Relaxed structures from a DFT study of Al on C's site next to B on C's site in C (Fd-3m)

They can include metastable forms, forms that only their symmetry keeps from distorting, and reference structures, such as a clean host or a free molecule. Many lattices were held, and may come from another functional. Learned potentials proposed many of the starting structures, and made any amorphous part.

A supercell with the defect (1 Al, 1 B and 214 C atoms, charge +1, net moment 1 μB), relaxed in HSE06:
216
Lattice="0 0 10.6793 0 -10.6793 0 10.6793 0 0" pbc="T T T"
B 4.314 -6.979 0.14
C 2.131 -4.773 0.302
C 0.436 -10.241 0.446
C 4.003 -10.238 0.446
C 7.569 -10.237 0.445
C 2.202 -8.477 0.45
C 5.812 -8.482 0.435
C 9.342 -8.457 0.447
C 0.439 -6.673 0.446
C 7.57 -6.673 0.446
C 5.807 -4.872 0.446
C 9.344 -4.892 0.444
C 0.428 -3.093 0.44
C 4.003 -3.098 0.439
C 7.573 -3.106 0.445
C 2.222 -1.33 0.442
C 5.788 -1.33 0.445
C 9.34 -1.33 0.444
Al 3.19 -5.876 1.244
C 3.112 -9.353 1.338
C 6.685 -9.355 1.344
C 10.219 -9.359 1.337
C 8.455 -7.566 1.337
C 6.68 -5.783 1.336
C 10.233 -5.786 1.334
C 1.32 -3.986 1.313
C 4.925 -3.97 1.341
C 8.457 -4.002 1.334
C 3.115 -2.22 1.332
C 6.687 -2.211 1.334
C 10.226 -2.216 1.332
C 1.331 -0.448 1.335
C 4.896 -0.445 1.336
C 8.454 -0.446 1.336
C 1.298 -7.605 1.352
C 4.915 -7.589 1.403
C 2.221 -10.241 2.229
C 5.786 -10.239 2.231
C 9.339 -10.241 2.228
C 0.418 -8.482 2.231
C 7.569 -8.455 2.231
C 5.807 -6.673 2.247
C 9.344 -6.676 2.227
C 0.451 -4.902 2.218
C 7.571 -4.892 2.227
C 2.23 -3.112 2.217
C 5.814 -3.083 2.233
C 9.347 -3.114 2.224
C 0.443 -1.336 2.225
C 4.006 -1.331 2.227
C 7.572 -1.33 2.228
C 4 -8.48 2.252
C 2.131 -6.817 2.346
C 4.154 -4.768 2.35
C 1.328 -9.359 3.124
C 4.895 -9.359 3.129
C 8.454 -9.348 3.119
C 6.686 -7.566 3.128
C 10.226 -7.571 3.12
C 1.32 -5.807 3.133
C 4.925 -5.779 3.149
C 8.457 -5.785 3.117
C 3.127 -3.993 3.126
C 6.685 -4 3.119
C 10.239 -4.008 3.111
C 1.337 -2.228 3.112
C 4.9 -2.216 3.119
C 8.458 -2.225 3.115
C 3.114 -0.449 3.118
C 6.678 -0.446 3.118
C 10.232 -0.45 3.116
C 3.093 -7.616 3.165
C 0.441 -10.242 4.01
C 4.005 -10.243 4.016
C 7.565 -10.234 4.008
C 2.222 -8.491 4.044
C 5.786 -8.457 4.012
C 9.341 -8.458 4.01
C 0.427 -6.679 4.026
C 4.003 -6.68 4.021
C 7.572 -6.675 4.013
C 2.23 -4.902 4.007
C 5.813 -4.886 4.036
C 9.347 -4.895 4.005
C 0.448 -3.118 4.001
C 4.013 -3.092 4.027
C 7.573 -3.11 4.009
C 2.224 -1.336 4.006
C 5.79 -1.33 4.011
C 9.346 -1.337 4.006
C 3.111 -9.364 4.915
C 6.676 -9.346 4.898
C 10.232 -9.348 4.897
C 1.329 -7.574 4.907
C 4.896 -7.568 4.902
C 8.456 -7.567 4.899
C 3.115 -5.787 4.899
C 6.687 -5.785 4.908
C 10.226 -5.787 4.903
C 1.337 -4.007 4.891
C 4.9 -4.001 4.903
C 8.458 -4.004 4.894
C 3.115 -2.218 4.901
C 6.677 -2.224 4.895
C 10.235 -2.227 4.892
C 1.332 -0.45 4.897
C 4.896 -0.447 4.899
C 8.455 -0.447 4.895
C 2.223 -10.243 5.793
C 5.787 -10.235 5.787
C 9.344 -10.235 5.786
C 0.44 -8.458 5.791
C 4.004 -8.459 5.791
C 7.566 -8.455 5.786
C 2.222 -6.677 5.789
C 5.788 -6.674 5.789
C 9.34 -6.675 5.79
C 0.443 -4.895 5.784
C 4.006 -4.893 5.788
C 7.571 -4.891 5.79
C 2.224 -3.113 5.783
C 5.79 -3.108 5.79
C 9.346 -3.113 5.783
C 0.443 -1.336 5.783
C 4.007 -1.33 5.789
C 7.567 -1.333 5.786
C 1.33 -9.349 6.676
C 4.896 -9.347 6.674
C 8.454 -9.346 6.675
C 3.113 -7.567 6.675
C 6.678 -7.566 6.674
C 10.229 -7.566 6.674
C 1.332 -5.785 6.672
C 4.896 -5.783 6.674
C 8.454 -5.784 6.674
C 3.114 -4.001 6.671
C 6.678 -4.001 6.674
C 10.232 -4.003 6.67
C 1.332 -2.223 6.67
C 4.896 -2.22 6.672
C 8.455 -2.224 6.673
C 3.112 -0.445 6.674
C 6.676 -0.445 6.674
C 10.232 -0.446 6.673
C 0.442 -10.233 7.565
C 4.006 -10.238 7.561
C 7.566 -10.234 7.564
C 2.219 -8.455 7.562
C 5.79 -8.459 7.558
C 9.343 -8.454 7.565
C 0.436 -6.673 7.558
C 4.003 -6.673 7.56
C 7.569 -6.674 7.561
C 2.221 -4.89 7.558
C 5.786 -4.888 7.56
C 9.339 -4.891 7.558
C 0.441 -3.11 7.557
C 4.005 -3.104 7.555
C 7.566 -3.111 7.564
C 2.223 -1.326 7.556
C 5.787 -1.333 7.564
C 9.344 -1.333 7.563
C 3.105 -9.355 8.444
C 1.322 -7.565 8.442
C 4.9 -7.569 8.438
C 3.112 -5.781 8.446
C 6.685 -5.775 8.443
C 10.219 -5.782 8.439
C 1.328 -3.996 8.44
C 4.895 -3.99 8.44
C 3.111 -2.205 8.435
C 1.33 -0.444 8.45
C 6.677 -9.346 8.453
C 10.23 -9.345 8.454
C 8.456 -7.565 8.452
C 8.454 -4.001 8.45
C 6.676 -2.221 8.452
C 10.232 -2.223 8.451
C 4.896 -0.445 8.451
C 8.454 -0.444 8.453
C 2.219 -10.237 9.343
C 5.79 -10.241 9.34
C 9.343 -10.233 9.344
C 0.44 -8.454 9.344
C 4.016 -8.481 9.318
C 7.572 -8.458 9.341
C 2.202 -6.67 9.321
C 5.812 -6.684 9.316
C 9.342 -6.673 9.342
C 0.418 -4.888 9.316
C 4 -4.868 9.318
C 7.569 -4.889 9.343
C 2.222 -3.076 9.308
C 5.786 -3.107 9.342
C 9.341 -3.109 9.341
C 0.44 -1.328 9.34
C 4.004 -1.328 9.339
C 7.566 -1.333 9.343
C 1.321 -9.356 10.234
C 4.9 -9.361 10.229
C 8.456 -9.346 10.234
C 3.048 -7.587 10.212
C 6.69 -7.569 10.23
C 10.23 -7.565 10.234
C 1.299 -5.768 10.194
C 8.455 -5.783 10.233
C 4.915 -5.717 10.209
C 3.093 -3.954 10.183
C 6.686 -3.991 10.233
C 10.226 -3.999 10.228
C 1.329 -2.213 10.225
C 4.896 -2.217 10.23
C 8.456 -2.22 10.232
C 3.113 -0.444 10.232
C 6.678 -0.445 10.233
C 10.229 -0.445 10.232
